Calculated properties

ordered Ga$_{0.125}$Al$_{0.875}$N (space group No. 8), Re atom occupying a Ga lattice site (ReGa), an ordered alloy by r2SCAN with HSE06 band edges (remark: spin-orbit coupling matters here, and is left out; less sure for a partly filled d or f shell; a charge may not be stable; an unsure finite-size correction; the host's gap may be too narrow) => trap level E$_t$ − E$_v$ (+4/+3) 0.12 eV, trap depth E$_c$ − E$_t$ (+4/+3) 5.10 eV
amorphous Al2O3 on monolayer MoS2, S atom (bonded to 1 O at 1.51 Å and 3 Mo at 2.36 to 2.40 Å; 1.5 Å from the defect's centre; 1.4 Å into the monolayer MoS2 from the interface) at an O dangling bond (backed by two Al) (charge +1; 0.1 Å into the amorphous Al2O3 from the interface) in a stack by PBEsol ΔSCF on HSE06+D3(BJ) geometries (remark: atoms' shifts narrowly missed their lab check; one small model of the interface; includes a wider rearrangement of the stack; atoms move off their sites; the defect has rebonded away from its first site) => S 2p XPS shift relative to the mean line of pristine monolayer MoS$_2$ 2.61 eV, initial-state part of the S 2p shift (relative to the mean line inside the monolayer MoS2 without the defect) 2.40 eV, final-state (screening) part of the S 2p shift (relative to the mean line inside the monolayer MoS2 without the defect) 0.21 eV
aqueous scission of the silicon–nitrogen bond in Si(CH$_3$)$_3$-NHSiH$_3$ (a molecular model for SiCN) by H$_3$PO$_4$ in the presence of H$_3$O⁺, 3 further explicit waters, etchant at 1 mol/L, its parts already together, direct path with no adduct by ωB97M-V/C-PCM//B3LYP-D4 (remark: this method missed its lab check) => Gibbs free energy of association of the separated reactants into the reactant complex at 25 °C -3.1 kJ mol⁻¹, activation free energy with respect to the isolated reactants at 25 °C (Si–N scission with Si–O formation and H transfer) 25.8 kJ mol⁻¹, free energy of the product complex with respect to the isolated reactants at 25 °C -59.5 kJ mol⁻¹
one Bi atom on free-standing monolayer 1H-MoSe2 with O in place of one Se of the upper face, at the transition state for passing through by r2SCAN+rVV10 => z − z$_{mid}$, with z$_{mid}$ the mid-plane of the sheet -1.24 Å, Bader effective charge of Bi, positive for electron loss 0.66 e, Hirshfeld magnetic moment of Bi 0.16 μ_B, net magnetic moment (spin) 1 μ_B, shortest Bi-O distance 2.58 Å, shortest Bi-Se distance 2.59 Å
wurtzite GaN (space group P63mc), Ca on Ga's site next to Cd on Ga's site, net spin 0 μB at charge 0 and 1 μB at charge -1 by DFT-r2SCAN (remark: the spin is unsure; may be a broken-symmetry spin state; depends on the cell's size; such barriers missed their lab check, and real ones can be far lower) => classical hole capture barrier at charge -1 from the configuration coordinate diagram 0.00 eV, Marcus barrier height for hole trapping at the defect with charge -1 0.00 eV
bare amorphous Al2O3, etch step *AlBr2 + HBr(g) → *AlBr2-Br + H (on 1 Br) (HBr splitting its H-Br bond; once the site has reacted with 2 HBr), at a site with one Al that starts bonded to O at 1.70, O at 1.78, O at 1.83 and Br at 2.29 Å, 1.11 nm² cell by r2SCAN+rVV10 (remark: one patch of a glass that a learned potential made; the product is barely a minimum; the reference surface relaxed to a lower form; the site starts with other ligands than the equation's) => product Al-Br bond length (new bond) 2.65 Å
rutile TiO$_2$ (space group No. 136), complex formed by a Mg atom occupying a Ti lattice site and the H interstitial (Mg$_{Ti}$–H$_{i}$), charge -1, C1 symmetry by PBEsol at r2SCAN's lattice (remark: the perfect host has unstable modes in r2SCAN) => H–O bond length at the defect 0.993 Å, H...O separation between the hydrogen of the defect and the closest acceptor it points towards 2.029 Å
gaseous OsO3(SiH2ClO)Cl by ωB97X-D3(BJ) => μ 0.89 D
first transition state in the aqueous oxidation of the Si-Si bond of SiH(NH2)2-SiH3 (a cluster model of silicon-rich nitride) by HO2⁻, 3 further explicit waters, etchant at 1 mol/L, multistep oxidation; at this point: Si-O forms by B3LYP-D4/C-PCM => silicon–silicon separation along the bond to the leaving group 2.342 Å, modulus of the imaginary frequency ω$_i$ 72 cm-1, forming Si–O bond distance 2.599 Å, angle θ between the incipient bond and the bond to the leaving group (LG) 77 deg
chlorine-passivated Si$_{0.5}$Ge$_{0.5}$(100)-2×1 surface with a single Cl bonded to every dimer atom, etch step H(g) → H (on the site's neighbour Si), with the surface's Si-Si parted (the first reaction of H• near the Ge-Si back bond of (*Ge)(*Si)(*SiCl)GeCl), near the site: one Si that starts bonded to Si at 2.35, Si at 2.37, Si at 2.38 and Ge at 2.41 Å, 1.22 nm² cell by rev-vdW-DF2//r2SCAN+rVV10 (remark: not checked against measurements; one random arrangement of the alloy) => reactant adsorption energy (negative if bound) -0.07 eV, relative energy of the product (separated reactants = 0) -1.14 eV
B$_4$C (space group No. 8), Ag interstitial (Ag$_{i}$) by DFT-HSE06 (remark: a lower state may be missing; less sure for a partly filled d or f shell; the host's gap may be too narrow; this method missed its lab check) => trap level E$_t$ − E$_v$ (+1/-1) 2.67 eV, trap depth E$_c$ − E$_t$ (+1/-1) 1.14 eV
NH$_2$/NH-terminated amorphous Si$_3$N$_4$ (4.3 NH$_2$/nm², 4.3 NH/nm²), band of the N-H stretch of hydrogen-bonded NH bonded to two Si (one mode per cell) at the reacting site before the step N-H* + Hf(NMe2)4 → N-Hf(NMe2)3* + HNMe2, 1.2 nm² cell by r2SCAN+rVV10 (remark: such values missed their lab check in r2SCAN+rVV10; one small patch, and a learned potential made the glass; rough for a hydrogen-bonded group) => Morse estimate of the anharmonic vibrational wave number 3259 cm-1
hexagonal BN, B vacancy defect (VB), net spin 2 μB at charge -1 and 1 μB at charge -2 by DD-r2SCAN (remark: other motions may carry the capture; one vibration describes it poorly; the carrier changes its orbital on the way; such barriers missed their lab check, and real ones can be far lower) => non-radiative electron-capture barrier by Marcus theory, starting from charge state -1 0.17 eV
A-type La$_2$O$_3$, Mn atom occupying a La lattice site (MnLa), charge +1, spin 3/2, about Cs symmetry, nucleus: O with 1 Mn at 1.76 Å and 3 La at 2.41 to 2.44 Å, 1.76 Å from the atom with the most spin by DFT-HSE06 (remark: this charge is never the stable one) => oxygen-17 hyperfine interaction tensor eigenvalue closest to zero -7.95 MHz, ¹⁷O HFC principal value A$_{ii}$ (second largest in magnitude) -9.60 MHz, oxygen-17 hyperfine interaction tensor eigenvalue farthest from zero 12.8 MHz, core-polarization contribution to the ¹⁷O isotropic hyperfine coupling constant 0.03 MHz
otherwise adsorbate-free GaN(10$\bar{1}$0) surface, reaction H* + H* → H2(g) (recombinative desorption) at two bonded surface atoms (Sc-H and N-H), 1.32 nm² cell by ωB97M-V//r2SCAN+rVV10 (remark: r2SCAN+rVV10 missed its lab check on barriers) => ΔE‡ 1.19 eV, reverse activation barrier measured from the adsorbed final state 0.36 eV, overall activation energy, largest rise from any state to a later one, with desorption included 1.19 eV
gaseous BMe3(NHMe2), name: (dimethylamine)trimethylboron by binary-encounter-Bethe (BEB) theory on G0W0 levels//ωB97X-D3(BJ) (remark: not checked against measurements) => electron energy E$_{max}$ at peak ionization cross section 71 eV